Calculated properties

Ba₅NbN₄F₂ in Amm2, #38 / r2SCAN / electron band mass 1.00 m_0
TlAgRhF6 in P312 / r2SCAN / electron band mass 6.50 m_0
Fe(O₂)F₂ in P1̄, #2 / r2SCAN+U+rVV10 / electron band mass 13.00 m_0
Cu₂NiBr₈ in P1̄, #2 / r2SCAN+U+rVV10 / electron band mass 7.20 m_0
Ba₂CoSbO₆ in C2/m, #12 / r2SCAN+U / electron band mass 31.00 m_0
Ca₃NS in C2/c, #15 / r2SCAN / electron band mass 2.40 m_0
LiPb(CO₃)₂ in R3̄, #148 / r2SCAN / electron band mass 2.10 m_0
Cr(O₂)F₂ in C2/m, #12 / r2SCAN+rVV10 / electron band mass 1.60 m_0
CrH2Br6 in C2/c / r2SCAN+U+rVV10 / electron band mass 26.00 m_0
Tl₂CrCl₃F in Cmmm, #65 / r2SCAN+U+rVV10 / electron band mass 0.36 m_0
KLiCuF₆ in C2/m, #12 / r2SCAN / electron band mass 3.40 m_0
Cs₈I₃Br₄ in C2/m, #12 / r2SCAN+rVV10 / electron band mass 0.83 m_0
YVO₃ in P2₁/c, #14 / r2SCAN+U / electron band mass 4.40 m_0
CaBiF₆ in R3̄, #148 / r2SCAN / electron band mass 23.00 m_0
MgNi2O4 in C2/m / r2SCAN+U / electron band mass 1.20 m_0
Ag₂TcBr₄F₂ in P1̄, #2 / r2SCAN+rVV10 / electron band mass 7.00 m_0